Calculations on an ordered monolayer of the alcohol C18H38O (R-OH → RO* + H*, R = octadecyl, H* on a surface anion) on unmodified AlN (101̄0) surface with BEEF-vdW on rev-vdW-DF2 geometries (remark: not checked against measurements; a small difference, which magnifies errors) yield an incremental reaction energy per added molecule (2.59 → 3.24 nm⁻², negative if exothermic) of -4.3 eV and an incremental reaction energy per added molecule (3.24 → 4.32 nm⁻², negative if exothermic) of -3.5 eV. Calculations on an ordered monolayer of the phosphonic acid C12H11O3P (R-PO(OH)2 → RPO3H* + ½ H2, R = biphenyl-4-yl) on pristine Pt(111) with rev-vdW-DF2 (remark: not checked against measurements; a small difference, which magnifies errors) yield an incremental reaction energy per added molecule (3.75 → 4.28 nm⁻², negative if exothermic) of -1.4 eV.